ZnRb2Br4 (#62) | HSE06 | theoretical energy gap 5.0 eV
VHfB3 (#63) | r2SCAN | Im ε_inter at ħω = 3 eV 16 | Im ε_inter at ħω = 5 eV 10
Ti2SiSb3 (#115) | r2SCAN | (ρλ)_max (worst transport axis) 101 ×10⁻¹⁶ Ω m²
Cr4NbZr (#216) | r2SCAN | bare conduction-electron plasma energy E_p 4.39 eV | first (lowest) plasmon energy 10.38 eV | opaque-surface solar absorptance α_sol 37 % | visible transmittance T_vis at a film thickness of 10 nm 9 % | average interband ε₂ between 800 and 2500 nm 35